| Compound | Space group | Theory | Remark | Elastic stiffness constant C11 [GPa] | Elastic stiffness constant C12 [GPa] | Elastic stiffness constant C13 [GPa] | Elastic stiffness constant C33 [GPa] | Elastic stiffness constant C44 [GPa] |
|---|---|---|---|---|---|---|---|---|
| Ag3ZnIn3 | P6_3/mmc, #194 | PBEsol | doubtful: the cell is unstable against strain in DFT | 38.93 | 91.07 | 69.51 | 98.08 | 12.82 |